At the BEEF-vdW level, a nanosheet of Pt4SSe4Te3 in Pm (1 layer) shows a formation energy of -0.29 eV/atom.

According to DFT-HSE06, CsKSnF6 in C2 has a volume of 23.3 Å3/atom.

According to DFT-HSE06, V8Pt in I4/mmm (remark: doubtful: it includes the strain energy of another functional's geometry) has a formation energy of -0.26 eV/atom.

At the DFT-HSE06 level, a neutral O vacancy (6-fold site) in LaCuO3 in Imma (40-atom cell, from the pure elements) (remark: doubtful: it includes the strain energy of another functional's geometry) shows a ΔEf of 0.02 eV.

At the DFT-HSE06 level, the point defect Sc_{Hf} in La2Hf3O9 in I23 (1 in 6) shows a calculated largest eigenvalue gap in the neighborhood of the Fermi level of 3.253 eV, a calculated HOMO-LUMO gap of 0.583 eV, a net spin magnetic moment per cell of 1 Bohr magnetons and a max. atomic spin moment ms of 0.376 Bohr magnetons.

According to DFT-r2SCAN, Pt6CuSb in Fm-3m has an electronic density of states near the Fermi level (within about 0.4 eV) of 0.696 states/eV per atom.

According to DFT-r2SCAN, Ta2Mn3Ni in P63/mmc (remark: doubtful: a missing or small moment may come from starting with too little spin, or none) has a formation energy of -0.06 eV/atom.

At the DD-PBE0 level, Ag substituting for Ge in Zr3GeO8 in I-42m (1 in 4) shows a calculated HOMO-LUMO gap of 2.589 eV, a net spin magnetic moment per cell of 1 Bohr magnetons and a max. atomic spin moment ms of 0.580 Bohr magnetons.

At the HSE12s+SOC level, the (110) facet of PtZnIn in F-43m (10.9 Å film) (remark: doubtful: the k-mesh, or the interpolation on it, may be too coarse) shows an electronic density of states near the Fermi level (within about 0.2 eV) of 0.389 states/eV per atom.

According to DFT-HSE06, the (010) facet of Hf4Zr2CN5 in C2/m (14.5 Å film) has an electronic density of states near the Fermi level (within about 0.2 eV) of 0.303 states/eV per atom.

At the DFT-HSE06 level, La2Cu2O5 in Pbam shows an electronic density of states near the Fermi level (within about 0.4 eV) of 0.176 states/eV per atom.

At the HSE06@PBE level, the point defect Hf_{Zr} in ferroelectric orthorhombic ZrO2 (1 in 8) shows a calculated largest eigenvalue gap in the neighborhood of the Fermi level of 5.866 eV and a calculated HOMO-LUMO gap of 5.866 eV. In experiments on undoped ZrO2 (phase not stated), the band gap is 5.8 eV (indirect).

According to MEAM (force field), the (11-20) facet of CoPt3 in R-3m (6.8 Å film) has a surface energy of 2.17 J m-2.

According to B1WC, PtI2Br in C2/c has a calculated Eg of 1.08 eV.

According to r2SCAN+D3(BJ)-ATM, Al substituting for Hg (site 1 of 2) in CuHg2BS4 in I-4 (1 in 8) has a substitution energy of -1.40 eV.

According to DFT-HSE06, Au substituting for W in WRh3 in P63/mmc (1 in 6) has an electronic density of states near the Fermi level (within about 0.4 eV) of 0.656 states/eV per atom.

At the TM level, CaRuPd2Ga4 in R-3m shows an electronic density of states near the Fermi level (within about 0.4 eV) of 0.406 states/eV per atom.

At the r2SCAN+SOC level, a neutral Zn vacancy (next to 8 La) in CaLa2Zn3 in P4/mmm (24-atom cell) shows an electronic density of states near the Fermi level (within about 0.4 eV) of 0.834 states/eV per atom.

According to r2SCAN+rVV10+SOC, the point defect P_{C} in zeta-Fe2N-type W2C (12.5% P) has an electronic density of states near the Fermi level (within about 0.4 eV) of 0.487 states/eV per atom.

According to DFT-r2SCAN, BaMgAg in I4/mmm has a formation energy of -0.18 eV/atom.

According to DFT-HSE06, the point defect Sn_{Ga} in LaRh2GaGe in I4mm (1 in 5) has an electronic density of states near the Fermi level (within about 0.4 eV) of 0.364 states/eV per atom.

At the MEAM (force field) level, Pd7Al3 in C2/m (remark: without LO-TO splitting) shows a highest phonon wavenumber at q = 0 (without LO–TO splitting) of 354 cm⁻¹.

According to WC, K2SBr3Cl3 in Fmm2 (remark: doubtful) has a directionally averaged hole effective mass (harmonic mean) of 0.968 m0.

At the DFT-r2SCAN level, the point defect Sr_{Mg}[0] in ordered Sr0.25Ca0.75Mg in P4/mmm (32-atom cell) shows an electronic density of states near the Fermi level (within about 0.4 eV) of 0.811 states/eV per atom.

According to DFT-r2SCAN, the point defect V_{Sn}[0] in Pt9InSn2 in P4/mmm (24-atom cell) has an average outward displacement of the defect's nearest neighbors of -0.050 Å and a displacement d_max of the most displaced host atom of 0.094 Å.

At the DFT-PBEsol level, the (100) surface of Mg3SnSe4 in I-42m (6.1 Å film) shows a conduction band minimum below the vacuum level of 4.11 eV.

At the TASK level, the (11-20) facet of Zr4C3P in R-3m (8.4 Å film) shows a vacuum work function of 3.04 eV.

At the DFT-HSE06 level, Mg2Zn6SeS3Te4 in Fmm2 shows an average bond length from S to its 4 closest atoms of 2.423 Å.

According to DFT (LDA), the (010) facet of BaZn2Sb2 in Pnma (6.7 Å film) (remark: doubtful: it includes the strain energy of another functional's geometry) has a surface energy of 0.75 J m-2.

According to DFT-r2SCAN, the (100) facet of KTlS in P2_1/m (5.6 Å film) has a surface energy of 0.20 J m-2.

According to MACE-MPA-0 (machine-learned potential), Sc5Bi3SbTe in Cm has a formation energy of -0.84 eV/atom.

At the DFT-r2SCAN level, the (11-20) facet of Ti2PdN in R-3m (8.8 Å film) shows a calculated Eg of 0.00 eV.